Simulation summary

Co2GaSn (P4/mmm) by LDA → mean Fermi speed 4.315 10⁵ m/s, largest local magnetic moment (spin contribution) 0.746 μB
CsCl-type MgPd (Pm-3m) by AM05 (remark: doubtful) → mean Fermi speed 6.483 10⁵ m/s
InSb (Pmmn), -2.25% uniaxial strain along [100] by LAK (remark: doubtful) → mean Fermi speed 11.56 10⁵ m/s
bcc elemental silver by PBEsol+SOC → mean Fermi speed 13.44 10⁵ m/s
HfMoN2 (P-3m1) by rSCAN → mean Fermi speed 3.872 10⁵ m/s
CoNiSnSi (P4mm), (001) biaxial strain, ε = -1% by r²SCAN → mean Fermi speed 3.603 10⁵ m/s, elastic strain energy 1.689 meV atom⁻¹, average in-plane stress (tensile positive) -1.605 GPa
PdMn (P4/mmm), at the lattice parameters of NiMn by r2SCAN+rVV10 (remark: doubtful) → mean Fermi speed 5.765 10⁵ m/s
PrLuAgZn (P4mm) by WC → mean Fermi speed 0.805 10⁵ m/s
Ni2NF (P-4m2) by GGA-PBEsol → mean Fermi speed 1.702 10⁵ m/s
Cu3Au-type Pt3Zn by GGA-PBE (remark: doubtful) → mean Fermi speed 3.818 10⁵ m/s
NiAl2 (P-3m1) by PW91 (remark: doubtful) → mean Fermi speed 5.790 10⁵ m/s
hcp cobalt (P63/mmc), (0001) biaxial strain, ε = -1.6% by PW91 (remark: doubtful) → mean Fermi speed 3.364 10⁵ m/s, elastic strain energy 8.816 meV atom⁻¹
NiAg (P-6m2) by GGA-PBEsol → mean Fermi speed 2.790 10⁵ m/s, largest local magnetic moment (spin contribution) 0.267 μB
NbTiSi2 (Cmmm) by LAK (remark: doubtful) → mean Fermi speed 4.645 10⁵ m/s
Eu2HgAl (Fm-3m) by GGA-PBEsol → mean Fermi speed 2.452 10⁵ m/s, largest local magnetic moment (spin contribution) 6.735 μB
InAuSb2 (C2/m) by PBEsol+SOC (remark: doubtful) → mean Fermi speed 8.121 10⁵ m/s